Calculated properties

Task: estimate the PBEsol result for PtCo5Al6 intermetallic in #65.
Answer: magnetization M 0.12 μB per atom

Q: What does PBEsol+SOC give for rutile VO2 in P42/mnm?
A: The magnetization M is 0.33 μB per atom.

Q: What does LDA give for MoReSe4 in P-6m2?
A: The magnetization M is 0.00 μB per atom.

Q: What does r²SCAN give for CaCePd2As2 in Pmma (-2.4% uniaxial strain along [001], other dimensions held)?
A: The magnetization M is 0.11 μB per atom.

Task: estimate the HSE06 result for Na2CoF6 in Fm-3m.
Answer: magnetization M 0.11 μB per atom

Q: What does r²SCAN give for tetragonal Sr3Ru2O7 (+2% biaxial strain in the (110) plane)?
A: The magnetization M is 0.34 μB per atom.

Task: estimate the PBEsol result for pyrochlore Y2V2O7 (+2.25% biaxial strain in the (111) plane).
Answer: magnetization M 0.18 μB per atom

Q: What does r²SCAN give for Mg2Sc2MnS6 (magnesium scandium manganese sulfide) in #12?
A: The magnetization M is 0.45 μB per atom.